Computed values

Mg3BN3 in P4/mmm
functional: r²SCAN + spin-orbit coupling
remark: The undoped crystal's own electrons and holes change the coefficient by 10 μV/K or more up to 10¹⁸ per cm³ at 600 K and up to 10¹⁹ at 900 K, and the second set's often at heavier doping and lower temperature too. Those values, of which some even have their sign reversed, hang on the gap, and on giving electrons and holes the same relaxation time. r2SCAN usually makes a gap too narrow. HSE06 gives these bands a gap of 1.26 eV
600 K thermoelectric power (TEP) without doping: -190 uV/K
900 K thermoelectric power (TEP) without doping: -102 uV/K

GeAsSe in No. 12, at 600 K
functional: r²SCAN+rVV10
size of cubic forces relative to harmonic forces in per cent for classical thermal motion: 23
four-phonon scattering as a percentage of all scattering of heat-carrying phonons: 24
wave-like tunneling share of κL in percent: 2

ZnPdF6 in No. 148, at 600 K
functional: r²SCAN
frequency at 50% cumulative lattice thermal conductivity: 62 cm^-1
frequency at 90% cumulative lattice thermal conductivity: 130 cm^-1

chalcopyrite lithium aluminum telluride, p-type carriers
functional: HSE06 + spin-orbit coupling
(PF/τ)_max (300 K): 7.9 ×10¹⁰ W/(m K² s)
(PF/τ)_max (600 K): 24 ×10¹⁰ W/(m K² s)
(PF/τ)_max (900 K): 36 ×10¹⁰ W/(m K² s)